Compound & Theory & Remark & Bond dissociation energy at 0 K [eV] \\
\hline
the gas-phase dissociation Mn(OH)(CO)3 → Mn(OH)(CO)2 + CO & B2GP-PLYP-D3(BJ)//ωB97X-D3(BJ) & not checked against measurements; a ground state's spin is unsure; spin-contaminated & 2.34 \\